OH-terminated amorphous SiO$_2$ (4.1 OH nm⁻²), bis(ethylbenzene)molybdenum adsorbed on a full inhibitor layer of bis(dimethylamino)dimethylsilane (bound by SiMe2(NMe2)2 + H* → SiC4H12N* + C2H7N; 2.1 per nm²), 1.45 nm² cell, gas at 10 Pa; transition-state theory on r²SCAN+rVV10 (remark: not checked against measurements; one patch of a glass that a learned potential made; the slab has a lower form; with estimated vibrations); log10 of the equilibrium fractional coverage by the intact molecule, ignoring reactions (250 °C): -8.4
(Ca, Ti)-codoped w-AlN with Ca on 16.7% and Ti on 16.7% of cation sites, stress-free, one quasi-random Al32Ca8Ti8N48 cell; hybrid DFT (HSE06); longitudinal sound speed along c at open circuit: 8.76 km/s
wurtzite AlN with a La cation site fraction of 16.7% and every dopant column along c fully occupied, stress-free, Al40La8N48 cell; r²SCAN+rVV10; effective coordination number of Al: 3.9; mean bond length of Al: 1.910 Å; effective coordination number of La: 4.5; mean bond length of La: 2.400 Å; effective coordination number of N: 3.4; mean bond length of N: 1.915 Å
pristine W(110), reaction MoCl5 → MoCl4* + Cl* at a full inhibitor layer of trimethoxy(phenyl)silane (bound by SiPh(OMe)3 → SiC9H13O3* + ½ H2; 1.3 per nm²), less one molecule per cell,, 1.48 nm² cell; r²SCAN+rVV10 (remark: an unconfirmed saddle); reacting Mo-Cl distance at the transition state: 2.78 Å; reacting Mo-W distance at the transition state: 2.78 Å; reacting Cl-W distance at the transition state: 2.79 Å
an O vacancy in amorphous In-Ga-Zn oxide (In:Ga:Zn = 4:2:3), mean over sites; HSE06 (relaxed in HSE06) (remark: a learned potential made the glass; probably too shallow; leaves out levels buried in the valence band, so may be too shallow; some of its traps are shallow in r2SCAN, and may ionise in a larger cell); filled Kohn-Sham defect level relative to the conduction band minimum (charge 0): -1.19 eV
gas-phase reaction Ir(C5Me5)(CO)2 + NH3 → Ir(NH2)(CO)2 + C5Me5H; r²SCAN-D4//PBE0-D3(BJ) (remark: not checked against measurements); reaction enthalpy at 298 K: 149.4 kJ/mol
amorphous InGaZnO4 of low density (5.24 g/cm³), O atom (bonded to 1 In and 2 Zn at 1.91 to 2.05 Å), defect-free, quenched sample 1; HSE06 on r²SCAN geometries (remark: such values missed their lab check; a learned potential made the glass; the sign means little, as η is near 1); quadrupole coupling C_Q of ¹⁷O: -4.58 MHz
neutral As atom interacting with a neutral W atom in vacuum, lowest electronic state found, relative to the separate atoms; scalar-relativistic Hartree-Fock (remark: not checked against measurements; lacks spin-orbit coupling, which matters here); interaction energy (1.6 Å apart): 14.50 eV; interaction energy (1.8 Å apart): 5.219 eV; interaction energy (2 Å apart): 1.335 eV; interaction energy (2.2 Å apart): -0.207 eV
tetragonal P4mm PbTiO$_3$(001) ferroelectric capacitor with Pt(001) electrodes under short-circuit boundary conditions, 17 cation planes thick, ending in TiO2, fcc Pt strained to fit the film, abrupt single-domain model, with Zr in place of all the outermost cations at its top interface, polarized toward the top interface; r²SCAN+rVV10 (remark: not checked against measurements; a band edge is near the Fermi level in r2SCAN+rVV10, so carriers may spill into the film); out-of-plane zero-field polarization of the structure in the film's middle: 100.3 μC/cm²; electric displacement field in the film's middle: 101.6 μC/cm²
ZrB$_2$ [P6/mmm], AlB2-type structure, in shear on (0001) along [1-100], other stresses relaxed; DFT (PBEsol) (remark: past the first instability in r2SCAN); true shear stress (at 24.5% shear strain): 43.5 GPa; true shear stress (at 28% shear strain): 43.9 GPa; true shear stress (at 31.5% shear strain): 42.5 GPa
the gas-phase oxidative addition Ru(tmm)(CO)2 + N2H4 → Ru(NH2)2(tmm)(CO)2, tmm: trimethylenemethane; PBE0-D3(BJ) on a saddle from the learned potential OrbMol-v2 (remark: not checked against measurements; DFT didn't confirm this saddle); transition-state electronic energy relative to the separated reactants (triplet path): 198.9 kJ/mol
gas-phase ion-pair formation e⁻ + TeMe(NHMe) → Te(NHMe)⁺ + CH3⁻ + e⁻; PBE0-D3(BJ)//ωB97X-D3(BJ) (remark: not checked against measurements; a ground state's spin is unsure); thermochemical threshold energy at 0 K: 9.92 eV
amorphous InGaZnO_x (In/Ga/Zn molar ratio 3/1/1), O atom (bonded to 2 In, 1 Ga and 1 Zn at 1.85 to 2.25 Å), defect-free, quenched sample 2; LAK on r²SCAN geometries (remark: such values missed their lab check; a learned potential made the glass); quadrupole coupling C_Q of ¹⁷O: 2.88 MHz
CHF$_3$ on the hydroxylated ($\bar{1}$11) facet of monoclinic-phase HfO$_2$ bearing both terminal (2.3 nm⁻²) and bridging (2.3 nm⁻²) OH, coverage 0.76 per nm², intact; r²SCAN+rVV10; shortest bond from adsorbate F to surface Hf: 2.45 Å; largest change in C-F bond length on adsorption: 0.047 Å; largest change in C-H bond length on adsorption: -0.002 Å
reaction producing SnF(OH)$_3$ plus Zn(OH)$_2$(H$_2$O)$_2$ from Zn(OH)(OSn(OH)$_3$)(H$_2$O)$_2$ and HF in aqueous medium, undissociated molecules at 1 mol/L in pure water, no explicit solvent; r²SCAN-D4/SMD//B3LYP-D4 (remark: checked against only a few measurements; the continuum hydrates HF too weakly); Gibbs energy of reaction at 25 °C: -22.7 kJ/mol
C15 Al2Sc [Fd-3m], r2SCAN structure; r²SCAN + Boltzmann transport with a constant relaxation time (remark: this method missed its lab check on Hall coefficients for a constant mean free path); ordinary weak-field Hall coefficient at 295 K (negative if electron-like): 4.17 ×10⁻¹⁰ m³/C